the (110) ordered Sn0.5Ge0.5O2 surface [I41md] (4.6 Å thick film) was studied in PBEsol, where its electron affinity equals 6.11 eV.
Within PBE+D4, a 2D form of delta-GaSe [P63mc] (1L) is found to have an electron affinity of 3.91 eV. Experimentally, GaSe (phase not stated) has an electron affinity of 3.35 eV.
Within PBE, the (010) marcasite-type OsP2 surface (11.8 Å thick film) is found to have an electron affinity of 4.81 eV.
Within RPBE, the (110) zinc-blende Si0.5Sn0.5 surface (4.3 Å slab, dangling bonds saturated with H) is found to have an electron affinity of 2.80 eV.
Within LDA, the (11-20) ordered In0.5Ga0.5Sb surface [P3m1] (4.5 Å thick film) is found to have an electron affinity of 3.96 eV.
Within PBE, the (110) surface of zinc-blende InSb [F-43m] (11.5 Å film) is found to have an electron affinity of 3.88 eV. Experiment gives it an electron affinity of 4.59 eV (single crystal, (110) face, photoelectric threshold minus gap).
Within HSE06@PBE, the (10-10) ordered Si0.5Ge0.5 surface [R-3m] (4.6 Å slab, dangling bonds saturated with H) is found to have an electron affinity of 2.74 eV.
Within PBE, the (11-20) Cs2PtC2 surface [P-3m1] (11.5 Å thick film) is found to have an electron affinity of 1.18 eV.
Within rev-vdW-DF2, a 2D form of HfSn3S8 [P-3m1] (N = 3 layers) is found to have an electron affinity of 6.21 eV.
the (110) ordered Zn0.5Cd0.5O surface [P4/mmm] (4.5 Å thick film) was studied in r2SCAN+D4, where its electron affinity equals 4.29 eV.
the (0001) Y2O3 surface [R-3c] (10.1 Å thick film) was studied in r2SCAN+rVV10, where its electron affinity equals 0.90 eV. Measurements on Y2O3 (Ia-3) find an electron affinity of 1.84 eV.
The (0001) surface of β-Si3N4 [P63/m] (7.2 Å film) was studied in PBEsol+D3(BJ), where its electron affinity equals 3.91 eV. In experiments on Si3N4 (amorphous), the electron affinity is 2.1 eV.
the (110) chalcopyrite CuGaTe2 surface (6.4 Å thick film) was studied in PBEsol, where its electron affinity equals 4.72 eV.
Within PBEsol, the (11-20) surface of Zn2STe [R3m] (4.0 Å film) is found to have an electron affinity of 3.08 eV.
Within PBEsol, the (110) half-Heusler ScPdSb surface (4.4 Å thick film) is found to have an electron affinity of 3.56 eV.
Within r2SCAN, the (11-20) Cd2PCl surface [R3m] (10.8 Å thick film) is found to have an electron affinity of 3.92 eV.
A (110) slab of argutite (GeO2) (15.7 Å thick film) was studied in PBEsol+D3(BJ), where its electron affinity equals 6.47 eV.
A sheet of InGaSeTe [P3m1] (2 layers) was studied in HSE06@PBE, where its electron affinity equals 3.66 eV.
Within PBEsol+D3, a 2D form of CdCl2 [R-3m] (N = 3 layers) is found to have an electron affinity of 4.48 eV.
A sheet of Bi3SbTe4Se2 was studied in PBE, where its electron affinity equals 4.57 eV.
Within r2SCAN, a 2D form of Janus PtSSe (N = 3 layers) (remark: doubtful) is found to have an electron affinity of 5.78 eV.
the (100) NbVO5 surface [Pmn21] (9.3 Å thick film) was studied in LAK, where its electron affinity equals 4.99 eV.
Within LDA, a 2D form of Bi3Sb3Se3Te5S (remark: doubtful) is found to have an electron affinity of 4.58 eV.
Within HSE06, the (100) ordered In0.4Ga0.6Sb surface [Imm2] (6.7 Å thick film) is found to have an electron affinity of 4.32 eV.